Simulation summary

| Crystal | Symmetry | Case | Method | Remark | Result | lab value |
|---|---|---|---|---|---|---|
| L12 VPt$_3$ | - | neutral H interstitial (H$_{\mathrm{i}}$), 32-atom supercell, Pt-rich conditions | DFT (PBEsol) | doubtful: it includes the strain energy of another functional's geometry | formation enthalpy 0.23 eV | - |
| GaAl$_4$As$_5$ | #44 | - | DFT (PBEsol) | - | bulk modulus B 72 GPa | - |
| omega-phase zirconium | - | (0001) facet, t$_{film}$ = 5.2 Å | DFT (PBEsol) | - | work function 3.84 eV | Zr (hcp, P63/mmc): work function = 4.1 eV (298.15 K) |
| MoSeTe | #8 | two-dimensional (2D) nanosheet, 3 monolayers | HSE06 hybrid DFT | doubtful | electron affinity 3.74 eV | - |
| GeSiN2O | Cm | neutral N vacancy (next to 1 Ge and 2 Si), 30-atom cell | revTPSS | - | total spin magnetic moment of the cell 1 μ_B; max. atomic spin moment m$_s$ 0.165 μ_B | - |
| GeSiO4 | Pmn21 | (100) surface, 7.0 Å film | SevenNet-0+D3(BJ) (machine-learned potential) | - | surface energy γ 2.47 J/m² | - |
| InGaAsP | #156 | (11$\bar{2}$0) facet, t$_{film}$ = 4.1 Å | PBE0@PBE | - | valence band maximum below the vacuum level 6.34 eV | - |
| TiCrN$_2$ | #123 | - | DFT (PBE) | - | D(E) averaged from about 0.4 eV below to about 0.4 eV above E$_F$ 0.386 states/eV per atom; spin polarisation of the electronic states near the Fermi level 3.96 %; max. atomic spin moment m$_s$ 2.299 μ_B | - |
| Cu$_2$NiSn | #31 | (100) facet, t$_{film}$ = 8.5 Å | DFT (PBEsol) | - | D(E) averaged from about 0.2 eV below to about 0.2 eV above E$_F$ 0.487 states/eV per atom | - |
| GaBNP | #160 | (11$\bar{2}$0) facet, t$_{film}$ = 9.6 Å | AM05 | - | electron affinity 4.15 eV | - |
| CuAuSn | #139 | (001) facet, t$_{film}$ = 13.0 Å | DFT (PBE) | - | surface energy γ 0.60 J/m² | - |
| NbMoS4 | Cm | As substituting for S (site 1 of 4), 1 in 24 | PET-MAD-S 1.6 (machine-learned potential) | doubtful: it includes the strain energy of another functional's geometry | substitution energy 1.74 eV | - |
| YGaO3 | R3c | - | r2SCAN meta-GGA | doubtful: it includes the strain energy of another functional's geometry | formation energy from the elements -2.99 eV/atom | - |
| SrInAl$_2$Sb | #156 | - | PBE+rVV10L | - | D(E) averaged from about 0.4 eV below to about 0.4 eV above E$_F$ 0.309 states/eV per atom | - |
| AgAl$_3$ | #12 | (010) facet, t$_{film}$ = 4.4 Å | EAM (force field) | - | surface energy γ 1.16 J/m² | - |
| TaV$_3$Nb$_2$N$_6$ | #174 | - | PET-OMat-S (machine-learned potential) | - | isotropic aggregate V$_S$ 4.429 km/s; Debye temperature derived from elastic moduli 667.4 K | - |